Calculations on an O atom (of a hydroxyl; neighbours Ga at 1.93 Å (which has 5 O), Zn at 1.99 Å (3 O), In at 2.45 Å (5 O); H at 0.999 Å; 1.0 Å from the defect) at interstitial H (charge -1; as a hydroxyl; nearest metals Ga at 2.4 Å, Zn at 2.5 Å, Ga at 2.8 Å, In at 2.8 Å and Zn at 3.0 Å) in amorphous 1:4:1 indium-gallium-zinc oxide with HSE06 on r²SCAN geometries (remark: such values missed their lab check; a learned potential made the glass; metals trap two of the electrons, and in HSE06 such forms are almost never as stable as charge +1; the sign means little, as η is near 1) yield a ¹⁷O quadrupolar coupling constant C_Q of 4.70 MHz and an EFG asymmetry parameter η of 0.95. Calculations on a C atom (bonded to 3 H and C; one of 4 alike) of intact adsorbed Hf(NEtMe)4 on bare Mo(110) slab (θ = 0.65 nm⁻²) with r²SCAN+rVV10 yield a d(C–H) of 1.09 Å, a bonded C–C distance of 1.53 Å and a height z (z = 0 at the top heavy atom of the adsorbate-free surface) of 4.3 Å. Calculations on solid Fe(C8H7)(C5H5) (C8H7 has SMILES CC#Cc1ccc[cH-]1) (molecular crystal, space group P-1, Z = 4 in the primitive cell) with r²SCAN+rVV10//rev-vdW-DF2 (remark: the same calculation in rev-vdW-DF2 missed its lab check on differences between like compounds; melting and decomposition are ignored) yield a log10 vapour pressure (Pa) at 25 °C of -1.5, a log10 vapour pressure (Pa) at 75 °C of 1.0, a log10 vapour pressure (Pa) at 125 °C of 2.9 and a sublimation point at 1 Torr of 376 K. Calculations on MeCpH adsorbed on Ir(100) (MeCpH: 1-methylcyclopentadiene) with detailed balance with unit sticking on optB88-vdW//rev-vdW-DF2 (remark: the same calculation in rev-vdW-DF2 missed its lab check on binding energies) yield a log10 of the desorption rate constant in s⁻¹ at 200 °C of -11.9, a log10 of the desorption rate constant in s⁻¹ at 300 °C of -6.5 and a log10 of the desorption rate constant in s⁻¹ at 400 °C of -2.7. Calculations on polar orthorhombic (Pca21) ZrO2 with Sc on 3.12% of the cation sites and Cl on 1.56% of the anion sites (stress-free, one quasi-random Zr31ScO63Cl cell, uniform polarization reversal with oxygen crossing the cation planes, through Pbcm) with r²SCAN+rVV10 yield a transition-state cell volume normalised by the number of cation sites of 33.36 Å^3 and a theoretical band gap (at the transition state) of 4.38 eV. Calculations on thermal ALD of CuAl2 on Al-terminated θ-CuAl2(001) from Cu(P(CH3)3)(acac), then AlI3, then H2 (doses: 10 Pa for 2 s then 100 Pa for 10 s then 100 Pa for 10 s, with 5 s purges, acac: acetylacetonate) with a mean-field microkinetic model on optB88-vdW//rev-vdW-DF2 (worse than guessing on published processes) (remark: this model missed its lab check; the precursor already loosens a ligand as it lands; the model has no sink for the precursor's carbon, so any that stays limits growth; saturation is unsure, as dense layers rebuild the surface; no growth of CuAl2, with solid C favoured; that may be false, as this functional puts deposition too far uphill; not yet steady) yield a net Al growth per cycle at 200 °C of -0.043 atoms/nm² and a net Cu growth per cycle at 200 °C of -0.018 atoms/nm². With HSE06 ΔSCF on r²SCAN geometries, we obtain for an In atom (neighbours O at 2.02, 2.07, 2.17, 2.18 and 2.24 Å; nearest metal Ga at 3.08 Å; 3.07 Å from the defect) at an O vacancy (charge +2; the missing O was bonded to 1 In and 2 Ga; nearest metals Ga at 2.4 Å, In at 2.5 Å, Ga at 2.5 Å, In at 3.1 Å and Ga at 3.6 Å) in non-crystalline In-Ga oxide of metal composition In:Ga = 1:2 (remark: not checked against measurements; a learned potential made the glass; includes a lasting rearrangement of the glass; without the cell's charged background, about 0.2 eV higher per unit of positive charge) an In 3d XPS binding energy shift vs. the mean over In atoms in the defect-free film of 0.04 eV. Calculations on one impact of a neutral 75 eV Ar atom on clean Si(100)-p(2×2) asymmetric-dimer surface after addition of 13.5 F/nm² (incidence angle 0° from the normal, aiming point displaced 0.1 Å from the centre of the widest gap between the outermost atoms, closest approach of the incident line 1.44 Å to F 0.5 Å down and 0.89 Å to Si 3.5 Å down from the top, substrate temperature 0 K, depths taken below the uppermost host atom, with negative values above it) with r²SCAN molecular dynamics (remark: the slab is thin for this impact; one trajectory, not a mean) yield a depth of the projectile at t = 21.5 fs of 0.86 Å, a depth of the projectile at t = 25.1 fs of 1.50 Å, a depth of the projectile at t = 32 fs of 2.52 Å, a depth of the projectile at t = 49.4 fs of 3.24 Å, a depth of the projectile at t = 166.3 fs of 4.04 Å and a depth of the projectile at t = 343.3 fs of 3.95 Å. With PBEsol (partly with r²SCAN force constants) + T-matrix and Boltzmann transport, we obtain for a B atom occupying a Zn lattice site in sphalerite zinc telluride (charge state +1, free-carrier scattering neglected, defect concentration 1 × 10²⁰ cm⁻³, T = 300 K, RTA) (remark: the same calculation in r2SCAN missed its lab check on dopants that give free carriers; the defect's scattering is probably a little low) a frequency below which phonons contribute 50% of κL of 0.88 THz and a mean free path below which phonons carry 50% of the heat of 530 nm. Calculations on the aqueous cleavage of the Sc-O bond of Sc(OH)2(H2O)-OSc(OH)2(H2O) (a cluster model of Sc2O3) by H2O2 (keeping its O-O bond) (3 further explicit waters, etchant at 1 mol/L, a path on which the metal first binds the new group) with ωB97M-V/C-PCM//B3LYP-D4 (remark: this method missed its lab check; in ωB97M-V/SMD it lies below a neighboring minimum, so is no barrier from that side; includes the metal's uptake of water; the metal may hold too few waters; forms with a further bridge, which can be much lower, were left out) yield a relative free energy of the second transition structure (H transfer) at 25 °C, with the sum of the isolated reactants set to zero of -112.4 kJ mol⁻¹. With DD-r²SCAN, we obtain for the Be_Ga-Mn_Ga complex in GaN (ground-state structure at each charge state q) (remark: not checked against measurements) a lowest principal value of the elastic dipole tensor for q = -1, EF = E_VBM (positive = expansive) of -8.8 eV, an intermediate principal double-force moment of the defect (elastic dipole, positive = expansive), charge -1, Fermi level at the top of the valence band of -6.1 eV and a largest principal elastic dipole component, q = -1, Fermi level referenced to and set at the VBM (positive sign for lattice dilation) of -4.6 eV. With r²SCAN+rVV10//rev-vdW-DF2, we obtain for MoOCl4* → MoCl4* + O* over Si-terminated tetragonal MoSi2(112) in the presence of 6.5 CH3 per nm² (lateral cell area: 1.24 nm²) (remark: the same calculation in rev-vdW-DF2 missed its lab check on clean surfaces' barriers; the layer has a lower arrangement that the search missed; the saddle has no imaginary mode on a rigid slab; the surface itself rearranges; the layer rearranges into a higher form than its reference, and a lower one may exist; may include a further rebuilding of the surface; the clean surface's value is doubtful) a transition-state energy relative to that on the clean surface, both referenced to the gas phase of 2.84 eV. Calculations on the removal of one surface atom as H2O(g) on initially bare hexagonal La2O3(0001), after adsorbing 5.8 HCl per nm² (1.20 nm² cell) with RPBE//r²SCAN+rVV10 (remark: not checked against measurements; a rebuilt layer, which a real surface needn't reach; an upper bound) yield an energy of removal at the most favourable site found, using surface ligands where any are needed of 0.63 eV. Calculations on Al on Mg's site next to B on Mg's site in MgO [Fm-3m] (in its lowest form at each charge) with HSE06 (remark: not checked against measurements) yield an Ω_rel for q = +2 with EF at the valence-band maximum of 0.0 Å^3, a relaxation volume of the defect with charge +2, electron chemical potential at the CBM of 20.6 Å^3, a minimum dE_f/dε over defect orientations for biaxial tensile strain in the (001) plane, q = +2, EF at the VBM of -6 meV/%, a max. slope of formation energy vs. (001) biaxial tensile strain across orientational variants of the defect, q = +2, EF = VBM of 12 meV/%, a minimum ∂E_form/∂ε over orientations, uniaxial tension along [110] with lateral relaxation, charge state +2, Fermi level at Ev of -29 meV/% and a maximum strain derivative of the defect formation energy over orientations, uniaxial tension along [110], charge state +2, Fermi level at the VBM of 40 meV/%. With r2SCAN, we obtain for the nearest metal to an H on metal at an O vacancy holding two H (charge 0) in non-crystalline Ga-Zn oxide of metal composition Ga:Zn = 1:2 (remark: such values missed their lab check; a learned potential made the glass; some sites include a lasting rearrangement of the glass) a maximum magnitude of C_Q(⁷¹Ga) over 7 such Ga sites of 20.7 MHz and a 1σ width of the distribution of ⁷¹Ga quadrupolar coupling magnitudes C_Q over 7 sites where that atom is gallium of 3.8 MHz. With CCSD(T)//ωB97X-D3(BJ), we obtain for the gas-phase insertion pathway from Sn(CH3)4 + SiF2 to Sn(SiF2CH3)(CH3)3 (remark: the same calculation in ωB97M-V missed its lab check on activation energies; its basis overbinds saddles with such heavy atoms, so the barrier is probably too low) a ΔH‡(298 K) relative to separated reactants on the singlet surface of 79.3 kJ mol⁻¹. With rev-vdW-DF2, we obtain for the band of the in-plane vibration of H bonded to three Ru (the lower in wavenumber of 2 such; one mode per cell) at the reacting site before the step SiH3* → SiH2* + H* (earlier: SiH4 dissociates at its bond to H) on bare ruthenium (0001) substrate (A_cell = 1.0 nm²) (remark: such values missed their lab check in r2SCAN+rVV10; other bonds also changed, which the equation doesn't show) a harm. freq. of 669 1/cm. Calculations on an O atom (bonded to 1 H at 0.98 Å, 1 Si at 1.64 Å and 1 Hf at 2.30 Å; bonded to the added H; 0.7 Å into the amorphous SiO2 from the interface) at an O vacancy with added H (charge +3; 1.4 Å into the amorphous SiO2 from the interface) in a stack of orthorhombic Hf0.5Zr0.5O2(100)/amorphous SiO2 stack with r²SCAN ΔSCF on HSE06 geometries (remark: atoms' shifts narrowly missed their lab check; one small model of the interface; the alloy is an ordered stand-in; includes a wider rearrangement of the stack; atoms move off their sites; the passivant doesn't stay bonded at the defect) yield a ΔBE (O 1s, same atom, with defect minus without) of 3.48 eV. Calculations on a freestanding 3.02 nm (0001) film of MoP [P-6m2] (19 atomic layers thick, Mo-terminated top and bottom, top side covered with 5.5 ordered N adatoms per nm², current in the [11-20] direction at 300 K) with r2SCAN (remark: not checked against measurements) yield a ballistic-limit G/W (chemical potential shift Δμ = -0.2 eV) of 18.6 G₀/nm, a ballistic-limit G/W (chemical potential shift Δμ = -0.1 eV) of 20.0 G₀/nm, a ballistic-limit G/W (chemical potential shift Δμ = +0.1 eV) of 18.2 G₀/nm and a ballistic-limit G/W (chemical potential shift Δμ = +0.2 eV) of 17.3 G₀/nm. Calculations on the reaction O-H* + GeF4 → O-GeF3* + HF (first ligand exchange) on hydroxylated α-cristobalite SiO2(101) (single silanols, 4.9 OH/nm²) (lateral cell size 1.63 nm²) with r²SCAN+rVV10 (remark: the saddle covers only part of the step; charges from the smooth valence density) yield a Bader charge on the reacting Ge atom in the transition state of 2.70 e and a Bader charge on the reacting F atom in the transition state of -0.74 e. Calculations on 3C-SiC (F-43m) with Mg on 3.12% of the Si sites (1.5×10²¹ cm⁻³) (periodic array of neutral dopants, at the undoped r2SCAN lattice, no spin-orbit coupling) with TASK on r²SCAN geometries (remark: not checked against measurements; its carriers are neither clearly free nor bound; the valence band edge is ill-defined) yield a shift of the lowest minority-spin VBM-derived level upon doping of -0.236 eV, a VBM spectral weight in the lowest of its split levels (minority spin) of 58 %, a dopant-induced shift ΔE of the second-lowest sublevel of the minority-spin valence-band edge of 0.578 eV and a host VBM character of the second-lowest VBM-derived minority-spin level of 40 %. Calculations on an O atom (bonded to 2 In, 1 Ga and 1 Zn; to 1 In, 1 Ga and 1 Zn without the defect; 3.89 Å from the defect) at interstitial H (charge -1; as H on metal; nearest metals Ga at 1.6 Å, Zn at 1.9 Å, Zn at 3.1 Å, In at 3.2 Å and In at 3.3 Å) in amorphous 2:1:3 indium-gallium-zinc oxide with r2SCAN (remark: such values missed their lab check; a learned potential made the glass; usually not the lowest form at this charge; includes a lasting rearrangement of the glass) yield a ¹⁷O quadrupolar coupling constant C_Q of 3.30 MHz and an EFG asymmetry parameter η of 0.48. Calculations on the Ge_Si-Si_N complex in beta-Si3N4 (charge +2, spin 1/2, on the N site with 3 Si at a mean 1.74 Å, about Cs symmetry, nucleus: Si with 3 N at 1.72 to 1.75 Å, 2.5 Å from the atom with the most spin, mean of 2 alike) with HSE06 yield a spin density integrated over the atom's Voronoi cell of 0.170 electrons, a spin-up minus spin-down s occupation in the atom's PAW sphere of 0.024 electrons, a p-orbital spin population in the atom's PAW sphere of 0.057 electrons and a d-projected spin magnetization within the atom's PAW sphere of 0.010 electrons. Calculations on the Sr_Hf-Y_Hf complex in polar orthorhombic HfO2 [Pca21] (charge 0, spin 1/2, about C1 symmetry, nucleus: O with 2 Hf at 2.10 to 2.12 Å, 1 O at 2.33 Å and 1 Sr at 2.47 Å, with the most spin) with DD-PBE0 on HSE06 geometries (remark: a lower, rearranged state exists; the electron may be partly the host's own) yield a ¹⁷O isotropic hyperfine coupling constant of -46.4 MHz, a uniaxial hyperfine constant b of the oxygen-17 nucleus (A∥ = a + 2b) of -106 MHz, a ¹⁷O quadrupolar coupling constant CQ of -11.7 MHz and a spin density integrated over the atom's Voronoi cell of 0.684 electrons.